crystal	symmetry	system	functional	midgap formation energy [eV]
tetragonal ordered In<sub>0.75</sub>Al<sub>0.25</sub>Sb	I-42m, #121	hydrogen interstitial, optimal growth conditions for forming the defect	r2SCAN+rVV10 with HSE06 band edges	1.83
Sr3P6O6N8	P-3	Er on Sr's site, site 1a at 0 0 0, in equilibrium with the phases into which the crystal would decompose	r2SCAN with HSE06 band edges	2.24